Crystal & Symmetry & System & Theory & Result \\
\hline
strontium iodide(010) surface & Pbca & 22.7 Å slab & HSE & theoretical bandgap 4.59 eV \\
LaNi$_{3}$Zn$_{2}$(110) surface & Cmcm & 12.2 Å slab & GGA-PBEsol & density of states within about 0.2 eV of the Fermi energy 0.671 states/eV per atom \\
florenskyite (TiFeP) & - & - & GGA-PBEsol & average volume per atom 11.9 Å³/atom \\
K$_{4}$H$_{3}$F & I4/mmm & - & HSE & average volume per atom 21.7 Å³/atom \\
NaSO$_{2}$(001) surface & P2/c & 8.6 Å slab & HSE & vacuum work function 4.20 eV \\
Co$_{5}$CuGa$_{4}$(110) surface & P4/mmm & 6.0 Å slab & HSE12s & density of states within about 0.2 eV of the Fermi energy 0.210 states/eV per atom; DOS spin polarization near E$_{F}$ 20.36 %; maximum local spin moment 1.916 μ_B \\
YSc$_{4}$InN$_{6}$ & P3m1 & neutral vacant N site (site 1 of 6), 36-atom simulation cell, with respect to the elemental phases & r²SCAN+D3(BJ)-ATM & formation energy E$_{f}$ 3.88 eV \\
Cs$_{3}$RbAu$_{4}$O$_{4}$ & Imm2 & - & MACE-MPA-0 (machine-learned potential) & formation energy per atom -0.93 eV atom⁻¹ \\